## gaseous Ta(SiH3)F4⁻, doublet, anion of: tetrafluoro(silyl)tantalum
ωB97X-D3(BJ) results
maximum F-Ta-Si angle: 107 degrees